{"formula": "K2NiF4-type Rb2MgF4", "sg": "I4/mmm", "xc": "HSE06@PBE", "calculated widest gap near the Fermi level [eV]": 8.705, "calculated gap between filled and empty levels [eV]": 8.705}
{"formula": "As4 Cd1 In2 Se1 Tl2", "sg": "R3m", "xc": "r2SCAN", "remark": "doubtful: it includes the strain energy of another functional's geometry", "formation energy [eV per atom]": -0.26}